Simulation summary

| Formula | Space group | System | Method | Result |
|---|---|---|---|---|
| NaCaClBr₂ | Cmcm | I_Br, substitution level 1/12 | HSE06 | lattice parameter a 4.208 Å; lattice parameter b 13.69 Å; cell length c 10.10 Å; average distance from the dopant site to its 2 nearest neighbors 3.101 Å; per-atom volume change ΔV/V_0 2.155 % |
| Rh₃Sn₄ | R-3m | Cu_Rh (next to 2 Rh and 6 Sn), substitution level 1/12 | r2SCAN | lattice parameter a 4.123 Å; cell length c 28.65 Å; average distance from the dopant site to its 8 nearest neighbors 2.734 Å; per-atom volume change ΔV/V_0 -0.012 % |
| Ni3Si | Pm-3m | As substituting for Ni, 1 in 24 | r2SCAN | lattice parameter a 3.484 Å; average distance from the dopant site to its 12 nearest neighbors 2.498 Å; per-atom volume change ΔV/V_0 1.727 % |
| Ba5Sr4Ca4 | P-1 | Mg substituting for Sr, 1 in 8 | r2SCAN | lattice parameter a 4.885 Å; lattice parameter b 12.20 Å; cell length c 12.22 Å; average distance from the dopant site to its 14 nearest neighbors 4.303 Å; per-atom volume change ΔV/V_0 -2.945 % |